DFT results

| Formula | Space group | Theory | Remark | Net moment [μB/atom] |
|---|---|---|---|---|
| LiPbCuO₄ | Imma | r2SCAN | - | 0.00 |
| NaCuTe | F-43m | r2SCAN+rVV10 | - | 0.00 |
| LaPtI | P4/nmm | PBE | - | 0.00 |
| Li2BeH(NH2)3 | P1 | HSE06 | - | 0.00 |
| Mn₂Ge | P-62m | r2SCAN | - | 2.09 |
| Sr₂NiPtO₆ | C2/m | r2SCAN+U | the magnetic order is undecided | 0.00 |
| NO₃I | P2₁ | r2SCAN+D4 | - | 0.00 |
| LaNi₄Ga | Cmmm | r2SCAN+rVV10 | - | 0.00 |
| Ba₂ZnO₂Br₂ | I4/mmm | r2SCAN | - | 0.00 |
| Na2CuMnCl6 | P21/c | r2SCAN+rVV10 | - | 0.00 |
| Fe₉NbO₁₆ | P2₁ | r2SCAN+U | - | 0.00 |
| Hf2Cr3Fe | R-3m | PBE | - | 0.14 |
| SrGe₂O₅ | C2/c | HSE06 | - | 0.00 |
| Zr₂In | P6₃/mmc | r2SCAN | - | 0.00 |
| Sr₂Mn₂CP₂ | C2/m | r2SCAN | - | 0.00 |
| KAg₂NbS₄ | I-42m | HSEsol | - | 0.00 |